Computed values

r2SCAN+rVV10 run on C3H3F3LiNO3S (space group P21/c) finished: mean atoms-in-molecules (AIM) basin volume for Li = 3.1 Å^3, mean atoms-in-molecules (AIM) basin volume for C = 7.8 Å^3, mean atoms-in-molecules (AIM) basin volume for O = 18.6 Å^3, mean atoms-in-molecules (AIM) basin volume for N = 22.2 Å^3, mean atoms-in-molecules (AIM) basin volume for H = 6.1 Å^3, mean atoms-in-molecules (AIM) basin volume for S = 4.8 Å^3
r2SCAN+U+rVV10 shifted to the HSE06 gap run on monoclinic Cl5FeKLi (space group C2/c, no. 15) finished: photon energy at which the direct absorption coefficient reaches 1 μm⁻¹ = 2.99 eV, calculated onset energy in excess of the band gap Eg = 0.07 eV, photon energy at which the direct absorption coefficient reaches 10 μm⁻¹ = 3.08 eV, coefficient of direct absorption for 589 nm light = 0.00 per μm, limiting efficiency of a 0.5-micrometre-thick solar cell based on the direct absorption spectrum = 4.8 %
r2SCAN meta-GGA run on LaIn3 (space group I4/mmm) finished: spectral reflectance R(λ) at 450 nm = 67 %, spectral reflectance R(λ) at 550 nm = 74 %, spectral reflectance R(λ) at 633 nm = 72 %, spectral reflectance R(λ) at 650 nm = 72 %
r2SCAN meta-GGA run on tetragonal ordered LiMgRhIn0.5Ga0.5 (space group P-4m2, no. 115) finished: N_4d(EF) of Rh in states/(eV·Rh atom) = 0.59, N_5s(EF) of In in states/(eV·In atom) = 0.067, N_5p(EF) of In in states/(eV·In atom) = 0.65, N_4s(EF) of Ga in states/(eV·Ga atom) = 0.052, N_4p(EF) of Ga in states/(eV·Ga atom) = 0.66
r2SCAN meta-GGA run on rhombohedral Ag3InSc4 (space group R-3m, no. 166) finished: Fermi-level density of states = 0.76 per eV per atom
r2SCAN+U run on orthorhombic CsGdMnO3 (space group Cmcm, no. 63) finished: mean atoms-in-molecules (AIM) basin volume for Cs = 35.8 Å^3, mean atoms-in-molecules (AIM) basin volume for Gd = 15.1 Å^3, mean atoms-in-molecules (AIM) basin volume for Mn = 12.4 Å^3, mean atoms-in-molecules (AIM) basin volume for O = 17.7 Å^3
r2SCAN+rVV10 run on rhombohedral CeLa3Na4S8 (space group R-3m, no. 166) finished: formation energy from the elements = -2.12 eV atom⁻¹
r2SCAN meta-GGA run on cubic ordered Ge0.125Si0.875 (space group P-43m, no. 215) finished: calculated energy gap = 0.59 eV
r2SCAN+rVV10 run on BiAlTeCl4 (space group I-4) finished: elastic constant C16 = 0.0 GPa
r2SCAN+rVV10 run on monoclinic Br3InPb (space group P2_1/m, no. 11) finished: conduction-band effective mass along b = 0.31 m_e, effective electron mass at 9° to the a direction = 0.80 m_e, electron effective mass at 9° from the normal to the ab plane = 4.1 m_e
r2SCAN meta-GGA run on TbTi2Ga4 (space group I4/mmm) finished: total magnetic moment without the 4f contribution = 0.00 μB per formula unit
HSE06 hybrid DFT run on RbK2SbF6 (space group R3) finished: calculated Eg^dir = 5.90 eV, calculated band gap in the presence of spin-orbit coupling = 5.86 eV, calculated lowest direct bandgap including spin-orbit interaction = 5.86 eV